Computed values

| compound | theory | computed band-gap energy [eV] | measured |
|---|---|---|---|
| fluorite-type SnO2 | PBE+rVV10L | 0.00 | SnO2 (phase not stated): band gap = 3.6 eV (bulk, approximate) |